First-principles data

Formula; Space group; Method; Theoretical bandgap [eV]
SnSr6O8; Fm-3m; r²SCANh; 3.73